Q: What does GGA-PBE give for GaAl2BP4 in Cm?
A: The ΔHf is -0.21 eV atom⁻¹.